* H2V2O5 (100) (C2/m), 17.9 Å film: DFT-PBEsol electronic density of states near the Fermi level (within about 0.2 eV) 0.339 states/eV per atom, degree of spin polarisation around EF 95.94 %, maximum local spin moment 0.947 Bohr magnetons
* Ni3MgB (Pm-3m), neutral nickel antisite on the magnesium site (Ni_{Mg}), 35-atom cell, from the pure elements: DFT (r2SCAN) E_f 1.83 eV
* Ni8ZrLaB2 (P6/mmm), neutral boron vacancy defect (Vac_{B}), 36-atom cell, from the pure elements: SevenNet-0 (machine-learned potential) E_f 1.52 eV
* Pb2AlZr5 (101) (I4/mcm), 7.4 Å film: HSEsol vacuum work function 3.56 eV
* pyrochlore indium digermanate, phosphorus atom occupying an oxygen lattice site (P_{O}) (2-fold site), 1 in 28: DFT (r2SCAN) net spin magnetisation per cell 1 Bohr magnetons, maximum local spin moment 0.287 Bohr magnetons
* Sc2Rh4Pt2B (I4/mmm), (101) surface, 9.2 Å film: DFT-PBEsol electronic density of states near the Fermi level (within about 0.2 eV) 1.046 states/eV per atom
* V2Ti3ZrSi6 (Pm), neutral zirconium antisite on the titanium site (Zr_{Ti}) (next to 8 Si, 2 Ti and 2 Zr), 24-atom cell: DFT (r2SCAN) mean outward relaxation of the nearest neighbours around the defect 0.043 Å, largest displacement of a host atom 0.104 Å
* GST-124 (R3m), thallium atom occupying a germanium lattice site (Tl_{Ge}), 1 in 4: MACE-MPA-0 (machine-learned potential) (remark: doubtful: it includes the strain energy of another functional's geometry) substitution energy 0.09 eV
* Al2In2AsSb3 (P-4m2), neutral antimony antisite on the indium site (Sb_{In}), 32-atom cell: DFT (LDA) (remark: doubtful) net spin magnetisation per cell 0.224 Bohr magnetons, maximum local spin moment 0.019 Bohr magnetons
* Sc2Se (P63/mmc): HISS electronic density of states near the Fermi level (within about 0.4 eV) 0.976 states/eV per atom
* SnGe2Si4C3 (Cm): HSE12 (remark: doubtful: it includes the strain energy of another functional's geometry) mixing energy relative to Sn3Si4C3 and Ge3Si4C3 in the Cm structure 8.234 meV atom⁻¹
* Hf2BC3 (Imm2): RPA@r2SCAN (remark: doubtful: the cell and its end members may not have kept one structure) mixing energy relative to HfB2 and HfC2 in the P6/mmm structure 68.25 meV atom⁻¹
* theta-Al2O3 (C2/m), (100) surface, 11.5 Å film: DFT (r2SCAN) surface energy γ 0.80 J m⁻²; vs measured: Al2O3 (phase not stated): mean surface energy 0.905 J/m² (face)
* Pt2GeSn (Pmmn), (100) surface, 6.0 Å film: MS-B86bl vacuum work function 4.54 eV
* GaLa3O (P4/mmm): DFT (r2SCAN) electronic density of states near the Fermi level (within about 0.4 eV) 0.853 states/eV per atom
* Ag9In2Bi (P4/mmm): r2SCAN+SOC electronic density of states near the Fermi level (within about 0.4 eV) 0.288 states/eV per atom
* CsCoF3 (P63/mmc), (11-20) surface, 9.3 Å film: hybrid DFT (HSE06) electron affinity (EA) 1.89 eV
* Ge4SSeTe2 (R3m), neutral germanium antisite on the selenium site (Ge_{Se}), 32-atom cell: hybrid DFT (HSE06) calculated max. energy gap near EF 0.356 eV, calculated energy gap between occupied and unoccupied states 0.000 eV
* SnAg2STe2 (100) (Cmc21), 6.6 Å film: r2SCAN+D3(BJ) ionisation energy 5.47 eV
* SnGe7Se8 (Cm): PET-OMat-S (machine-learned potential) (remark: doubtful: it includes the strain energy of another functional's geometry) mixing energy relative to SnSe and GeSe in the Pnma structure 2.657 meV atom⁻¹
* TiSc4Sb5 (001) (I4/mmm), 14.4 Å film: r2SCAN+D3(BJ)-ATM+SOC calculated energy gap 0.00 eV
* Al5NiPtBa (100) (Imm2), 10.3 Å film: mBEEF electronic density of states near the Fermi level (within about 0.2 eV) 0.529 states/eV per atom
* Al2Fe3Si3 (P-1), germanium atom occupying a silicon lattice site (Ge_{Si}) (6-fold site), 1 in 12: hybrid DFT (HSE06) substitution energy 0.64 eV
* Bi3ScBa4O12 (Im-3m), neutral barium vacancy defect (Vac_{Ba}), 40-atom cell: DFT (r2SCAN) (remark: doubtful: the cell's symmetry or starting geometry may have kept it from a lower structure) electronic density of states near the Fermi level (within about 0.4 eV) 0.129 states/eV per atom
* Zn5Hf4Ca (110) (P4/mmm), 4.7 Å film: hybrid DFT (HSE06) calculated energy gap 0.00 eV
* HfMnIr2 (Fm-3m), (110) surface, 6.7 Å film: PBEsol+SOC magnetic moment 1.03 μB per atom
* RhBiF6 (R-3), ruthenium atom occupying a rhodium lattice site (Ru_{Rh}), 1 in 4: DFT (r2SCAN) lattice parameter along the a axis 5.251 Å, unit-cell parameter c 14.91 Å, average of the 6 shortest interatomic distances from the doping site 1.996 Å, lattice volume change on a per-atom basis 0.509 %
* GaAgP2S6 (C2): TASK harmonic mean of the directional hole effective masses 0.943 mₑ
* GaNi2Si (110) (P4/mmm), 5.9 Å film: MS-PBEl (remark: doubtful: it includes the strain energy of another functional's geometry) surface energy γ 1.14 J m⁻²
* zinc-blende ZnTe, tantalum atom occupying a zinc lattice site (Ta_{Zn}), 1 in 16: DFT (LDA) (remark: doubtful: the moment doesn't fit the electron count, so bands are partly filled on this k-mesh) net spin magnetisation per cell 1.516 Bohr magnetons, maximum local spin moment 0.826 Bohr magnetons
* Cu2Pd6Ge (10-10) (P-62m), 12.5 Å film: WC vacuum work function 4.78 eV
* GaMnGe (P4/nmm): SCAN+rVV10 electronic density of states near the Fermi level (within about 0.4 eV) 0.450 states/eV per atom, degree of spin polarisation around EF -24.55 %, maximum local spin moment 3.351 Bohr magnetons; vs measured: ordered moment 1.66 μB (Cu2Sb type, for Mn, M(I) site)